First-principles data

Q: What does PBEsol give for Ni3Au2AgGe2 (No. 38)?
A: The volume per atom is 14.3 Å^3/atom.

Q: What does r²SCAN give for ordered In0.6Al0.4As0.2Sb0.8 (No. 44)?
A: The heat of formation is -0.27 eV per atom.

Task: estimate the rVV10 result for C5H4N2O3S2 (No. 2) (P = 2 GPa).
Answer: computed energy band gap 1.87 eV

Q: What does PBEsol+D3(BJ) give for MgCdS2 (P3m1) (-1% biaxial strain in the (10-10) plane)?
A: The average electron effective mass is 0.18 m₀.